formula; symmetry; method; remark; magnetization M [μB per atom]
CdSrSbH; P3m1, No. 156; r²SCAN+rVV10; -; 0.00
AlIn2P3; I-4m2, No. 119; r²SCAN; -; 0.00
Ir5Co3; C2/c, No. 15; r²SCAN; -; 0.94
AlCuP2S6; P2_1/c, No. 14; r²SCAN+D4; -; 0.00
ZrSc2O5; Cmc2_1, No. 36; r²SCAN; -; 0.00
Ce2Ba4O7; Cmce, No. 64; r²SCAN; -; 0.00
VMnCuO4; Cmcm, No. 63; r²SCAN; -; 0.00
Al6PdGd2Si4; R-3m, No. 166; r²SCAN; the magnetic order is undecided; 1.10
LiNb2O5; Cmmm; HSE06; -; 0.12
Rb2TeSe4; C2/m; r²SCAN; -; 0.00
Ca2Ni3O8; C2/m; r²SCAN; -; 0.00
NbTa11N12; R32, No. 155; r²SCAN; -; 0.00
GaCuNdSrO5; Cm, No. 8; r²SCAN; 4f moments left out; 0.00
ordered Zr0.75Ti0.25SnO3; Pm, No. 6; r²SCAN; -; 0.00
In3AsSe2; Immm, No. 71; r²SCAN; -; 0.00
BN (boron nitride); Fmm2, No. 42; r²SCAN+rVV10; -; 0.00